First-principles data

Compound	Case	Method	Remark	O K-edge absorption threshold (taken at a cross-section of 0.25 Mb) [eV]	Center of mass of the O K-edge XAS spectrum between 528 and 548 eV [eV]	O K-edge XANES peak energy (peak 1 of 4) [eV]	Energy of the 2nd of 4 maxima in the oxygen K-edge X-ray absorption spectrum [eV]	O K-edge absorption peak energy (3rd of 4 peaks) [eV]	X-ray absorption peak energy Ep (O K edge, 4th of 4 peaks) [eV]
glassy InGaZnO4	O atom (neighbours Zn at 1.94 Å (which has 4 O), Zn at 1.95 Å (4 O), Zn at 2.06 Å (5 O), In at 2.51 Å (6 O); 3.32 Å from the defect) at an O vacancy (charge 0; the missing O was bonded to 2 In and 2 Zn; nearest metals In at 1.7 Å, Zn at 1.8 Å, In at 2.4 Å, Ga at 3.0 Å and Zn at 3.5 Å), 1 eV broadening, energy scale calibrated to ZnO's measured peak	r²SCAN with half a core hole	such values missed their lab check; a learned potential made the glass; includes a lasting rearrangement of the glass	531.27	538.37	532.8	534.3	536.8	540.8